Computed values

Compound & Symmetry & System & Method & Remark & Result & expt. \\
\hline
MnAsTe3 & C2/m & on the lattice of MnPTe3 & LDA & - & average DOS within approximately ±0.2 eV of the Fermi level 0.469 states/eV per atom; largest atomic spin magnetic moment 3.016 Bohr magnetons & - \\
Co1 Fe1 & Cmmm & -2% isotropic strain within the (001) plane & GGA-PBEsol & - & average DOS within approximately ±0.2 eV of the Fermi level 0.923 states/eV per atom; degree of spin polarisation around E$_{F}$ -58.67 %; largest atomic spin magnetic moment 2.506 Bohr magnetons; E$_{strained}$ − E$_{unstrained}$ 13.40 meV per atom; mean in-plane stress σ$_{∥}$ (positive = tensile) -9.076 GPa & unstrained Co1 Fe1 (ordered CsCl type, Pm-3m): ordered moment = 3.05 μB (for Fe, approximate) \\
Ba2 O6 Ru1 Ta1 & P4/mmm & +3.6% isotropic strain within the (001) plane & GGA-PBE & - & average DOS within approximately ±0.2 eV of the Fermi level 0.275 states/eV per atom; degree of spin polarisation around E$_{F}$ -55.01 %; largest atomic spin magnetic moment 0.741 Bohr magnetons & - \\
Co1 Ni1 Ru1 Si6 & P3m1 & +3% isotropic strain within the (0001) plane & AM05 & - & average DOS within approximately ±0.2 eV of the Fermi level 0.385 states/eV per atom & - \\
L12 Ag$_{3}$Au & - & - & r²SCAN & - & average DOS within approximately ±0.2 eV of the Fermi level 0.247 states/eV per atom; average Fermi velocity 11.39 10⁵ m/s & - \\
B2 ScAl & Pm-3m & - & optB88-vdW & - & average DOS within approximately ±0.2 eV of the Fermi level 0.414 states/eV per atom; average Fermi velocity 4.370 10⁵ m/s; G$_{H}$ 38.29 GPa; Young's modulus (Voigt–Reuss–Hill average) 98.43 GPa; single-crystal elastic constant C11 89.41 GPa; single-crystal elastic constant C12 69.98 GPa & - \\
Co2 Fe3 Mn1 & P4/mmm & - & LAK & - & average DOS within approximately ±0.2 eV of the Fermi level 0.439 states/eV per atom; degree of spin polarisation around E$_{F}$ -38.41 %; largest atomic spin magnetic moment 3.075 Bohr magnetons & - \\
cubic Laves phase MgZn$_{2}$ & - & - & rev-vdW-DF2 & - & average DOS within approximately ±0.2 eV of the Fermi level 0.243 states/eV per atom & - \\
Fe1 La2 O4 & I4/mmm & - & GGA-PBEsol & - & average DOS within approximately ±0.2 eV of the Fermi level 0.327 states/eV per atom; degree of spin polarisation around E$_{F}$ -41.01 %; largest atomic spin magnetic moment 2.563 Bohr magnetons & - \\
Bi2 Cd1 Mn1 & P4/nmm & - & GGA-PBE & - & average DOS within approximately ±0.2 eV of the Fermi level 0.623 states/eV per atom; largest atomic spin magnetic moment 3.704 Bohr magnetons & - \\
Pt3 Se4 Te2 & P$\bar{3}$m1 & -0.75% isotropic strain within the (0001) plane & PBE+D3(BJ) & doubtful: the k-mesh, or the interpolation on it, may be too coarse & average DOS within approximately ±0.2 eV of the Fermi level 0.312 states/eV per atom & - \\
Co1 Cu2 Ni1 & Cmmm & - & LDA & - & average DOS within approximately ±0.2 eV of the Fermi level 1.296 states/eV per atom; average Fermi velocity 2.324 10⁵ m/s; degree of spin polarisation around E$_{F}$ -66.91 %; largest atomic spin magnetic moment 1.565 Bohr magnetons & - \\
Cl5 Hf2 Si1 Sr2 & Immm & +0.5% isotropic strain within the (010) plane & GGA-PBEsol & doubtful & average DOS within approximately ±0.2 eV of the Fermi level 0.244 states/eV per atom & - \\
N1 V1 & P6$_{3}$/mmc & - & GGA-PBE & - & average DOS within approximately ±0.2 eV of the Fermi level 0.503 states/eV per atom; average Fermi velocity 2.718 10⁵ m/s & - \\
Al2 Ba1 & Fd$\bar{3}$m & - & r²SCAN & - & average DOS within approximately ±0.2 eV of the Fermi level 0.496 states/eV per atom & - \\
Nb2VCN2 & I4mm & - & GGA-PBEsol & - & average DOS within approximately ±0.2 eV of the Fermi level 0.709 states/eV per atom; largest atomic spin magnetic moment 0.000 Bohr magnetons & - \\